Simulation summary

We ran r2SCAN on Np2Se5 (space group #137) and found that its net moment is 1.00 μB per atom.

We ran r2SCAN on Pb2Mg2LaNa (space group #129) and found that its net moment is 0.00 μB per atom.

We ran r2SCAN on Mn2Co2Zn (space group R-3m) and found that its net moment is 2.07 μB per atom.

When Hg2PBrCl (space group #12) is calculated with r2SCAN, the net moment is 0.00 μB per atom.

When Ba2CrTcO6 (space group R-3m) is calculated with r2SCAN+U, the net moment is 0.10 μB per atom.

When RbAlF4 (rubidium tetrafluoroaluminate) (space group #127) is calculated with r2SCAN, the net moment is 0.00 μB per atom.

We ran r2SCAN on NbGaAl6 (space group P4/mmm) and found that its net moment is 0.00 μB per atom.

We ran r2SCAN on La2Cd2C5N10 (space group #12) and found that its net moment is 0.00 μB per atom.

When Zn3TlPTe3 (space group #160) is calculated with r2SCAN+rVV10, the net moment is 0.00 μB per atom.

We ran r2SCAN on Ga4Rb2O7 (space group #162) and found that its net moment is 0.00 μB per atom.

We ran PBE on PbB2S4 (space group #9) and found that its net moment is 0.00 μB per atom.

We ran r2SCAN on Au7Li (space group #229) and found that its net moment is 0.00 μB per atom.

We ran HSE06+D3 on SrCaAg2Bi2 (space group P3m1) and found that its net moment is 0.00 μB per atom.

We ran r2SCAN on Sr4Be3Ge3F2 (space group R3m) and found that its net moment is 0.00 μB per atom.

When Zr3N3ICl3 (space group #2) is calculated with r2SCAN+rVV10, the net moment is 0.00 μB per atom.

We ran r2SCAN on Ca3AsBr3 (space group #221) and found that its net moment is 0.00 μB per atom.